Simulation summary

At the r²SCAN+rVV10 shifted to the HSE06 gap level, C22H22MnN8O6S2 [P-1] shows a refractive index at 589 nm in a direction 47° from the b axis of 1.65, a principal refractive index at 589 nm (37° from a) of 1.73 and a refractive index (589 nm, 14° from c) of 1.78.
At the r²SCAN+U+rVV10 shifted to the HSE06 gap level, CoMnO4 [Pmc2_1] shows a n (E ∥ a, λ = 589 nm) of 3.14, a refractive index at 589 nm for light polarized along b of 3.13 and a refractive index along the c axis at 589 nm of 2.44.
According to r²SCAN+U shifted to the HSE06 gap, Mn2PtO6 [P321] has a refractive index at 589 nm (E ⊥ c) of 4.07 and a refractive index along the c axis at 589 nm of 3.87.
At the r²SCAN+rVV10 shifted to the HSE06 gap level, 1T-platinum(IV) sulfide shows a refractive index at 589 nm (E ⊥ c) of 5.83 and a refractive index along the c axis at 589 nm of 4.65.
According to r²SCAN+U+rVV10 shifted to the HSE06 gap, Cs2CaCrBr6 [C2/m] has a principal refractive index at 589 nm (36° from a) of 1.77, a refractive index at 589 nm for light polarized along b of 1.78 and a refractive index (589 nm, 34° from c) of 1.79.
At the r²SCAN shifted to the HSE06 gap level, Ba5TiN4F2 [Amm2] shows a n (E ∥ a, λ = 589 nm) of 2.71, a refractive index at 589 nm for light polarized along b of 2.65 and a refractive index along the c axis at 589 nm of 2.48.
At the r²SCAN shifted to the HSE06 gap + SOC level, TlPbYBr6 [P-31c] shows a refractive index at 589 nm (E ⊥ c) of 2.14 and a refractive index along the c axis at 589 nm of 2.08.
At the r²SCAN shifted to the HSE06 gap level, K3Nb(O2)4 [I-42m] shows a refractive index at 589 nm (E ⊥ c) of 1.69 and a refractive index along the c axis at 589 nm of 1.78.
At the r²SCAN shifted to the HSE06 gap level, LiEu2Al(CN2)4 [C2/c] shows a refractive index (589 nm, 30° from c) of 1.70, a principal refractive index at 589 nm (60° from a) of 2.00 and a refractive index at 589 nm for light polarized along b of 2.40.
At the r²SCAN+U shifted to the HSE06 gap level, alpha-lithium vanadium oxyphosphate shows a refractive index (589 nm, 33° from c) of 1.82, a principal refractive index at 589 nm (39° from a) of 1.82 and a refractive index at 589 nm in a direction 5° from the b axis of 2.05.
At the r²SCAN+U shifted to the HSE06 gap level, Na3Mn2SbO6 [C2/m] shows a refractive index at 589 nm normal to the ab plane of 1.80, a refractive index at 589 nm for light polarized along b of 1.88 and a n (E ∥ a, λ = 589 nm) of 1.88.
According to r²SCAN+rVV10 shifted to the HSE06 gap, KBa2USe5 [Immm] has a n (E ∥ a, λ = 589 nm) of 2.86, a refractive index at 589 nm for light polarized along b of 2.86 and a refractive index along the c axis at 589 nm of 2.87.
At the r²SCAN+rVV10 shifted to the HSE06 gap level, Sr2Hf3S8 [C2/m] shows a refractive index at 589 nm nearly normal to the bc plane of 2.52, a refractive index (589 nm, 7° from c) of 2.65 and a refractive index at 589 nm for light polarized along b of 2.70.
According to r²SCAN+rVV10 shifted to the HSE06 gap, KAsSeS [Cc] has a n (E ∥ a, λ = 589 nm) of 2.45, a refractive index at 589 nm for light polarized along b of 2.54 and a refractive index at 589 nm normal to the ab plane of 2.95.
At the r²SCAN+rVV10 shifted to the HSE06 gap level, C7H7LiO4 [P2_1/c] shows a refractive index at 589 nm for light polarized along b of 1.67, a principal refractive index at 589 nm (36° from a) of 1.71 and a refractive index (589 nm, 16° from c) of 1.87.
At the r²SCAN shifted to the HSE06 gap level, LiGaCl3 [Pnma] shows a n (E ∥ a, λ = 589 nm) of 1.84, a refractive index at 589 nm for light polarized along b of 1.84 and a refractive index along the c axis at 589 nm of 1.85.